- orthorhombic WMo6 (space group Fmmm), +0.75% biaxial strain in the (001) plane: r2SCAN+rVV10 density of states within about 0.2 eV of the Fermi level 0.516 states/eV per atom, energy relative to the unstrained cell 2.538 meV/atom, mean in-plane stress, positive in tension 3.458 GPa